DFT results

| Formula | Space group | Theory | Remark | Enthalpy of formation [eV/atom] | observed |
|---|---|---|---|---|---|
| C3 Ge1 Ta4 | P-43m | PET-OMat-S (machine-learned potential) | - | 0.1 | - |
| CaZrO3 | P4mm | r²SCAN | doubtful: it includes the strain energy of another functional's geometry | -3.5 | CaZrO3 (Pnma): formation enthalpy = -1766.9 kJ/mol (298 K) |
| ordered PbHf$_{0.5}$Ti$_{0.5}$O$_{3}$ | Imm2 | rSCAN | doubtful: it includes the strain energy of another functional's geometry | -2.7 | - |
| Al6 Ta1 Ti1 | Cmmm | GGA-PBEsol | - | -0.4 | - |
| Bi3 Sr4 | I-43d | GGA-PBE | - | -0.9 | - |
| Cd1 H2 Sn1 Sr1 | P3m1 | MACE-MPA-0 (machine-learned potential) | - | -0.3 | - |
| ordered CrS$_{0.5}$Se$_{0.5}$ | P3m1 | SevenNet-0 (machine-learned potential) | - | -0.3 | - |
| Ba3CoSi2O8 | P-3m1 | PBE+U | - | -3.1 | - |
| titanium monosilicide | P6$_{3}$/mmc | GGA-PBE | doubtful: it includes the strain energy of another functional's geometry | -0.1 | TiSi (orthorhombic, Pnma): formation enthalpy = -39.2 kcal/mol |
| C4 Ge2 Pb3 Zr3 | P3m1 | r2SCAN+rVV10 | - | 0.4 | - |
| W6AlSiC4 | P-6m2 | PET-OMat-S (machine-learned potential) | - | 0.1 | - |
| Ca1 Ge4 Mg7 | P-43m | PET-OMAD-S+D3(BJ) (machine-learned potential) | - | -0.3 | - |